DFT results

ωB97X-D3(BJ) run on gaseous NbCl5(NHMe2)⁻, doublet, anion of: pentachloro(dimethylamine)niobium finished: most positive spin population of an individual chlorine atom from Hirshfeld analysis = 0.06, Hirshfeld spin population on the dimethylamine ligand = 0.02
ωB97X-D3(BJ) run on gaseous GaCl2(hmds)⁻, doublet, anion of: (bis(trimethylsilyl)amido)dichlorogallium finished: most positive spin population of an individual chlorine atom from Hirshfeld analysis = 0.10, Hirshfeld spin population on the bis(trimethylsilyl)amido ligand = 0.15